Simulation summary

crystal & symmetry & system & method & remark & result \\
\hline
BaF2 & Fm-3m & fluorite-type structure, in shear on (001) along [110], other stresses relaxed & DFT (r2SCAN) & - & small-strain shear modulus 26.4 GPa \\
wurtzite AlN & P63mc & As on Al's site, charge -1, 1 unpaired electron, no free-carrier scattering, 1e20 defects/cm³, averaged over directions & r²SCAN + T-matrix and Boltzmann transport & this method missed its lab check on dopants that give free carriers; the defect's scattering is probably a little low; leaves out scattering by the defect's spin or reorientation & LTC at 300 K with a 20 nm boundary MFP 25.5 W/(m K); LTC at 300 K with a 100 nm boundary MFP 46.2 W/(m K); LTC at 300 K with a 1000 nm boundary MFP 65.6 W/(m K) \\